First-principles data

unmodified AlN (101̄0) surface, ordered monolayer of the amine C6H7N (R-NH2 → RNH2*, R = phenyl), grafting density 4.32 molecules/nm², 2 per simulation cell / rev-vdW-DF2 (remark: this kind of calculation missed its lab check; such tilts were far too large; protons moved, so the layer isn't quite the equation's product) / mean tilt of the tails from the surface normal: 39 degrees
amorphous oxide with a metal composition of In:Ga:Zn = 2:3:1, O atom (neighbours Ga at 1.96 Å (which has 5 O), Zn at 1.98 Å (4 O), In at 2.07 Å (5 O), In at 2.48 Å (6 O)), sample 2, generated by quenching, no defect introduced, smeared by 1 eV, energy axis anchored to the peak position measured for ZnO / r2SCAN with half a core hole (remark: such values missed their lab check; a learned potential made the glass) / onset of the O K-edge absorption (where the cross-section reaches 0.25 Mb): 531.45 eV / centroid of the O K-edge absorption (over 528 to 548 eV): 538.96 eV / peak energy of the O K-edge absorption (1st of 3 peaks): 535.7 eV / peak energy of the O K-edge absorption (2nd of 3 peaks): 538.3 eV / peak energy of the O K-edge absorption (3rd of 3 peaks): 545.5 eV
luzonite Ga₃AlAs₄ (P4̄3m, #215), substitutional palladium impurity at the aluminum site, alloy with an ordered atomic arrangement / DD-RSH-CAM (remark: a charge may not be stable) / lowest stable charge: -3 e
amorphous oxide with a metal composition of In:Ga:Zn = 4:1:1, O atom (bonded to 3 In and 1 Ga; 3.08 Å from the defect) at an O vacancy (charge 0; the missing O was bonded to 3 In; nearest metals In at 1.7 Å, In at 2.1 Å, In at 2.5 Å, In at 3.1 Å and In at 3.1 Å) / r2SCAN (remark: not checked against measurements; a learned potential made the glass; it may ionize in a larger cell; with the core hole its sign may differ) / initial-state O 1s binding-energy shift (relative to its element's mean in the defect-free film): -0.12 eV / initial-state O 1s binding-energy shift (relative to the same atom without the defect): 0.22 eV
Si–Si bond breaking by HF attack on SiH(SiH₃)₂-SiH₃ in water (cluster model for Si), with 1 more explicit water and 1 M etchant, adduct-forming associative path / LC-ωPBE-D3(BJ)/SMD//B3LYP-D4 (remark: this method missed its lab check) / Gibbs energy of the reactant complex relative to the separated reactants (25 °C): 25.4 kJ/mol / Gibbs energy of the first transition state relative to the separated reactants (Si-F forms and H transfer, 25 °C): 166.7 kJ/mol / Gibbs energy of the intermediate relative to the separated reactants (adduct, 25 °C): 159.1 kJ/mol / Gibbs energy of the second transition state relative to the separated reactants (Si-Si breaks and H transfer, 25 °C): 176.0 kJ/mol / Gibbs energy of the product complex relative to the separated reactants (25 °C): -29.9 kJ/mol
bare hexagonal La2O3(0001), etch step *La + *OH + HF(g) → *La-F + H2O(g) (HF turning OH into H2O; once the site has reacted with 1 HF), 1.20 nm² cell / r2SCAN+rVV10 (remark: not checked against measurements; a barrierless path may exist; a higher saddle may lie on the way; no saddle was found) / activation barrier (from the start of the path): 0.82 eV
bcc Mo symmetric tilt Σ9 (221)/[11̄0] GB with Sc solute, solute coverage of one atom per 0.89 nm² / r2SCAN (remark: only its sign was checked against measurements) / Rice-Wang change in the work of separation per solute atom (negative if embrittling) (solute left where the cleavage finds it): 0.04 eV / change in the work of separation per area (solute left where the cleavage finds it): 0.01 J/m²
amorphous GaZnO_x (Ga/Zn = 1/1), Zn atom (bonded to 3 O and 1 H; to 4 O without the defect; 1.94 Å from the defect) at an O vacancy holding one H (charge +1; as H on metal; the missing O was bonded to 2 Ga and 1 Zn; nearest metals Ga at 1.8 Å, Zn at 2.1 Å, Ga at 2.8 Å, Zn at 2.9 Å and Ga at 3.2 Å) / r2SCAN (remark: such values missed their lab check; a learned potential made the glass) / quadrupole coupling C_Q of ⁶⁷Zn: 36.0 MHz / field-gradient asymmetry η: 0.37